DFT results

| compound | symmetry | method | result |
|---|---|---|---|
| barium sodium niobate (NaBa2Nb5O15) | P4bm | r2SCAN | formation energy -3.03 eV per atom |
| NaCuNpCl6 | P-31c | r2SCAN+U+rVV10 | field gradient Vzz (Na) -0.097 ×10²¹ V/m²; field gradient's asymmetry (Na) 0.00; quadrupole coupling size (Na) 0.244 MHz; highest NQR line (Na) 0.122 MHz; field gradient Vzz (Cu) 0.22 ×10²¹ V/m²; field gradient's asymmetry (Cu) 0.00 |
| Ag2PuCl6 | P42/mnm | r2SCAN+U | nearest neighbours (Pu–Cl) 2.63 Å; nearest neighbours (Ag–Cl) 2.71 Å |
| Cu2CoTi3(PO4)6 | P1 | r2SCAN+U | nearest neighbours (P–O) 1.49 Å; nearest neighbours (Ti–O) 1.87 Å; nearest neighbours (Co–O) 1.97 Å; nearest neighbours (Cu–O) 2.03 Å |